DFT results

Q: What does r2SCAN give for K2PtO3 in P63/mcm?
A: The shortest Pt–O bond length is 2.06 Å and the shortest K–O bond length is 2.70 Å.

Q: What does r2SCAN give for Mg12In3Sn in P4/mmm?
A: The per-atom electron population of the occupied In(5s) states is 1.7, the band center ε_5s − E_F of occupied In states is -5.61 eV, the per-atom electron population of the occupied In(5p) states is 3.6, the band center ε_5p − E_F of occupied In states is -2.49 eV, the per-atom electron population of the occupied Sn(5s) states is 1.8 and the band center ε_5s − E_F of occupied Sn states is -7.48 eV.

Task: estimate the r2SCAN result for CaCuZnAl in R3m.
Answer: ΔE_f -0.28 eV/atom

Task: estimate the r2SCAN result for Ba5Rh2Au in I4/mcm.
Answer: ΔE_f -0.35 eV/atom

Task: estimate the r2SCAN+rVV10 result for CaAgUSe4 in Imma.
Answer: energy above hull (E_hull) 72 meV per atom, cohesive energy 4.46 eV/atom, density 5.88 g/cm³ and formation energy per atom including spin-orbit coupling -1.306 eV/atom

Task: estimate the r2SCAN+rVV10 result for SiPI in Pca21.
Answer: c-axis hole effective mass 0.89 m_e, hole effective mass along [010] 1.4 m_e and hole effective mass along a 1.7 m_e

Q: What does r2SCAN+rVV10 give for CdBeTe2 in Pmc21?
A: The conduction-band effective mass is 0.35 m_e.

Q: What does r2SCAN give for Rb3SiH7 in P4/mbm?
A: The conduction-band effective mass is 0.71 m_e.